{"compound": "orthorhombic ScHSSe", "space_group": "Cmc21", "system": "+2% isotropic strain within the (010) plane", "method": "HSEsol", "theoretical energy gap [eV]": 1.97}
{"compound": "monoclinic MnAgTe2", "space_group": "Cm", "method": "PBEsol+DMFT", "largest screened d-shell local moment in the paramagnetic phase [μB]": 4.435, "instantaneous d-shell moment (maximum over sites) [μB]": 4.509}
{"compound": "monoclinic InLuCl6", "space_group": "C2/c", "method": "HSE06+D3", "theoretical energy gap [eV]": 5.30}
{"compound": "tetragonal GaCa2NaO4", "space_group": "I-42m", "method": "HSE06", "theoretical energy gap [eV]": 4.63}
{"compound": "trigonal ordered Ga0.5Al0.5P0.5As0.5", "space_group": "P3m1", "system": "+1.5% isotropic strain within the (0001) plane", "method": "BEEF-vdW", "electron effective mass m* [m0]": 0.08}
{"compound": "A15 PtMo3", "method": "PBEsol+DMFT", "largest screened d-shell local moment in the paramagnetic phase [μB]": 0.136, "instantaneous d-shell moment (maximum over sites) [μB]": 1.781, "QP mass enhancement": 1.125}
{"compound": "orthorhombic YGeNO2", "space_group": "Imma", "method": "HSE06", "theoretical energy gap [eV]": 2.88}
{"compound": "rhombohedral Mo4Nb2Ta", "space_group": "R3m", "method": "GGA-PBEsol", "average volume per atom [Å^3/atom]": 16.7}
{"compound": "SnGe11", "space_group": "C222", "system": "-1% biaxial strain in the (010) plane", "method": "GGA-PBEsol", "average volume per atom [Å^3/atom]": 23.6}
{"compound": "hexagonal Ga2In3Na3N6", "space_group": "P-6", "method": "r²SCAN", "a-axis lattice constant [Å]": 7.182, "unit cell dimension c [Å]": 4.535, "theoretical density [g/cm^3]": 5.221, "average nearest-neighbor distance [Å]": 2.029}
{"compound": "trigonal VTiCSi", "space_group": "P-3m1", "method": "HSE06", "E_f [eV atom⁻¹]": -0.79}
{"compound": "TaNb5C6", "space_group": "Amm2", "method": "r²SCAN", "N(E) within ~0.4 eV of E_F [states/eV per atom]": 0.718}
{"compound": "cubic TiHfYKO6", "space_group": "F-43m", "system": "P = 2 GPa", "method": "MS1", "average volume per atom [Å^3/atom]": 12.5}
{"compound": "AgCd2AlSe4", "space_group": "I-42m", "method": "PET-MAD-S 1.6+D3(BJ) (machine-learned potential)", "average volume per atom [Å^3/atom]": 26.2}
{"compound": "monoclinic WPbS2Se2", "space_group": "C2/m", "method": "LDA", "remark": "doubtful: it includes the strain energy of another functional's geometry", "E_f [eV atom⁻¹]": -0.33}
{"compound": "rhombohedral Sc4Sr2BaO9", "space_group": "R-3m", "method": "r²SCAN", "average volume per atom [Å^3/atom]": 14.1}
{"compound": "half-Heusler MnNiSb", "space_group": "F-43m", "system": "+1.5% isotropic strain within the (001) plane", "method": "LDA", "magnetization M [μ_B/atom]": 1.33, "lab value": "unstrained MnNiSb (cubic, F-43m): saturation moment per atom 1.31 μB"}
{"compound": "orthorhombic IrLaCa2", "space_group": "Cmcm", "method": "HSE03", "N(E) within ~0.2 eV of E_F [states/eV per atom]": 0.506}
{"compound": "antiperovskite Sr3SnO", "space_group": "Pm-3m", "system": "+3% shear strain between [110] and [001]", "method": "optB88-vdW", "E_strained − E_unstrained [meV/atom]": 3.148, "σ_shear [GPa]": 1.230}
{"compound": "orthorhombic MnCr5", "space_group": "Cmmm", "method": "PET-OMat-S (machine-learned potential)", "modulus of rigidity (Hill average) [GPa]": 113.3, "isotropic Young's modulus in the Voigt–Reuss–Hill (VRH) scheme [GPa]": 281.4, "isotropic Poisson ratio (VRH)": 0.241, "polycrystalline longitudinal sound velocity [km s⁻¹]": 6.618, "transverse elastic wave velocity in the polycrystal [km s⁻¹]": 3.864, "Debye temperature Θ_D from the average sound velocity [K]": 565.5}
{"compound": "trigonal Nb2C", "space_group": "P-3m1", "method": "HSE06", "theoretical energy gap [eV]": 0.00, "lab value": "NbC0.5 (alloy, orthorhombic): band gap 0 eV (a metal, no gap)"}
{"compound": "orthorhombic MoYN3", "space_group": "Ama2", "method": "DD-r2SCANH", "strong optical absorption onset E_onset at 10 μm⁻¹ [eV]": 2.928, "R(589 nm) [%]": 24.55, "refractive index at 589 nm": 2.965, "extinction coefficient k at 589 nm": 0.000, "refractive index at 193 nm": 2.446, "extinction coefficient k at 193 nm": 1.731}
{"compound": "Ru2Co2Ag", "space_group": "I4mm", "system": "on the lattice of Ru2Co2Cu", "method": "PET-OMat-S (machine-learned potential)", "modulus of rigidity (Hill average) [GPa]": 125.8, "isotropic Young's modulus in the Voigt–Reuss–Hill (VRH) scheme [GPa]": 332.2, "elastic constant C11 [GPa]": 490.1, "elastic constant C12 [GPa]": 164.3, "elastic constant C13 [GPa]": 263.9, "elastic constant C33 [GPa]": 405.3}
{"compound": "NbCr5", "space_group": "Cmmm", "method": "PET-OMat-S (machine-learned potential)", "compression modulus [GPa]": 206}